| crystal | case | method | remark | result |
|---|---|---|---|---|
| amorphous In-Zn mixed oxide with a molar In-to-Zn ratio of 1:3 | In atom (neighbours O at 2.10, 2.10, 2.12, 2.21 and 2.27 Å; nearest metal Zn at 3.26 Å; 2.6 Å from the defect) at an O vacancy (charge +1; the missing O was bonded to 2 In and 2 Zn; nearest metals In at 1.8 Å, Zn at 2.3 Å, In at 2.6 Å, Zn at 3.2 Å and Zn at 3.3 Å) | HSE06 on r2SCAN geometries | a learned potential made the glass; it may ionize in a larger cell; this form is never the stable one in HSE06 | s-orbital spin population in the atom's PAW sphere 0.004 electrons; p-orbital spin population in the atom's PAW sphere 0.003 electrons; l = 2 spin population in the atom's PAW augmentation sphere 0.004 electrons |
| Pca2_1 ZrO$_{2}$ (010) slab in vacuum (6 cation layers) | c as the polar axis, 2 O removed from each side per 27 Å² cell, 2 F added for every O removed | HSE06 on r2SCAN+rVV10 geometries | this method missed its lab check; it may have no barrier to the lower form; only metastable; the k-mesh can miss a band edge | bulk-referenced ionization potential on the side with the higher vacuum level 10.66 eV; depth of the bulk valence band maximum below the lower of the two surface vacuum levels 8.71 eV |